{"formula": "gaseous TeOCl", "case": "name: chlorooxotellurium", "xc": "ωB97M-V//ωB97X-D3(BJ)", "remark": "not checked against measurements; a ground state's spin is unsure", "vertical detachment energy of the anion [eV]": 2.35}
{"formula": "non-crystalline HfO₂ with 6.7 surface OH groups per square nanometer", "case": "reaction O-H* + MoCl5 → O-MoCl4* + HCl at a full inhibitor layer of butylphosphonic acid (bound by BuPO3H2 + OH* → PC4H10O3* + H2O; 3.3 per nm²), less one molecule per cell,, 1.19 nm² cell, gas at 10 Pa", "xc": "transition-state theory on r2SCAN+rVV10", "remark": "not checked against measurements; from a constrained structure, not a true saddle; one patch of a glass that a learned potential made; with estimated vibrations", "k_B T² d ln k/dT for the reaction from the adsorbed state at 400 °C [eV]": 0.57, "log10 of the frequency factor for reaction of the adsorbed molecule in s⁻¹ at 400 °C": 13.2, "log10 k_fwd (k_fwd in s⁻¹, adsorbed reactant) at 400 °C": 8.9, "log10 of the probability of reaction per gas-surface collision at 400 °C": -0.2}
{"formula": "reaction in which HO₂⁻ in water oxidizes the silicon–silicon bond of the Si model cluster Si(SiH₃)₂(OH)-SiH₃", "case": "no further explicit waters, etchant at 1 mol/L, multistep oxidation", "xc": "PBE0-D3(BJ)/SMD//B3LYP-D4", "remark": "this method missed its lab check; with so few waters the separated reactants lie too high, so the etchant seems too reactive", "overall free-energy barrier ΔG‡ (25 °C, largest climb from the reactants or any earlier minimum) [kJ mol⁻¹]": 50.0, "log10(k_Eyring/s⁻¹) per bond at 25 °C with 1 mol/L etchant": 4.0}
{"formula": "a-Si₃N₄ surface bearing 4.3 NH₂ groups and 4.3 NH groups per nm²", "case": "reaction triazole → C2H2N3* + H* (by N-H scission, opening one of the surface's Si-N bonds; triazole = 1,2,4-triazole), 1.16 nm² cell, gas at 10 Pa", "xc": "transition-state theory on optB88-vdW//r2SCAN+rVV10", "remark": "r2SCAN+rVV10 missed its lab check on sticking probabilities; a lower path may exist; an unconfirmed saddle; its edge-sharing tetrahedra may be unusually reactive; one patch of a glass that a learned potential made; the product can fall back, so it assumes a further step that takes 1 s; the slab has a lower form; with estimated vibrations", "log10 of the net turnover frequency in s⁻¹ at 150 °C, neglecting competing reactions": -2.6, "log10 of the net turnover frequency in s⁻¹ at 250 °C, neglecting competing reactions": -4.6, "log10 of the net turnover frequency in s⁻¹ at 350 °C, neglecting competing reactions": -6.1, "log10 of the net turnover frequency in s⁻¹ at 450 °C, neglecting competing reactions": -7.1}
{"formula": "conversion of adsorbed CH₃CC and adsorbed oxygen into adsorbed CH₂CC and adsorbed OH on Co(0001)", "xc": "optB88-vdW//rev-vdW-DF2", "remark": "not checked against measurements", "ΔE_rxn (species adsorbed separately) [eV]": 0.60}
{"formula": "diamond cubic Si", "sg": "Fd-3m", "case": "Nb on Si's site, charge 0, spin 1/2, about D2d symmetry, nucleus: Si with 4 Si at 2.35 to 2.36 Å, 3.84 Å from the atom with the most spin, mean of 4 alike", "xc": "r2SCAN on HSE06 geometries", "Voronoi spin population of the atom [electrons]": 0.000}
{"formula": "amorphous indium gallium zinc oxide with an atomic ratio of In:Ga:Zn = 1:2:1", "case": "Zn atom (neighbours O at 1.99, 2.02, 2.07, 2.10 and 2.21 Å; nearest metal Ga at 2.88 Å; 4.77 Å from the defect) at an O vacancy (charge +1; the missing O was bonded to 1 In, 1 Ga and 1 Zn; nearest metals Ga at 1.9 Å, Zn at 2.0 Å, In at 2.9 Å, Ga at 3.1 Å and Ga at 3.2 Å)", "xc": "r²SCAN", "remark": "a learned potential made the glass; this form is never the stable one in HSE06", "s-channel spin population in the atom's projector augmented-wave sphere [electrons]": 0.001, "on-site p spin magnetisation within the PAW radius [electrons]": 0.002, "d-orbital spin population in the atom's PAW sphere [electrons]": 0.002}
{"formula": "amorphous SiO2 with 4.1 OH per nm²", "case": "GaCl3 adsorbed, 1.45 nm² cell", "xc": "optB88-vdW//r2SCAN+rVV10", "remark": "not checked against measurements; one patch of a glass that a learned potential made; the slab has a lower form", "adsorption energy of the intact molecule, negative when bound [eV]": -1.25}